DFT results

(100)-oriented Ag4Zn5 surface in I4/mmm, #139, 4.1 Å film by r2SCAN+SOC → average DOS within approximately ±0.2 eV of the Fermi level 0.480 states/eV per atom
YGaGe in P3m1, (11-20) surface, 4.1 Å film by PBEsol → average DOS within approximately ±0.2 eV of the Fermi level 0.616 states/eV per atom
ordered Ga0.5Al0.5As in Imm2, #44 by mBEEF → average DOS within approximately ±0.2 eV of the Fermi level 0.368 states/eV per atom
LaMnRuP2 in I-4m2, (100) surface, 6.0 Å film by r²SCAN → average DOS within approximately ±0.2 eV of the Fermi level 0.543 states/eV per atom, spin polarization near the Fermi level -15.13 %, maximum local spin moment 3.156 μB
IrNiO4, film, in (010) orientation,, about 12 Å thick ({110} on the underlying tetragonal axes), with N for the outermost O by PBEsol → average DOS within approximately ±0.2 eV of the Fermi level 0.746 states/eV per atom, spin polarization near the Fermi level 14.07 %, maximum local spin moment 0.890 μB
(001)-oriented V2Ru surface in Cmcm, #63, 6.3 Å film by r²SCAN → average DOS within approximately ±0.2 eV of the Fermi level 1.160 states/eV per atom
Ni6SnTeSe in I4mm, #107 by LDA → average DOS within approximately ±0.2 eV of the Fermi level 0.684 states/eV per atom
Zr2AgAl in I4/mmm, (100) surface, 6.4 Å film by PBEsol → average DOS within approximately ±0.2 eV of the Fermi level 1.009 states/eV per atom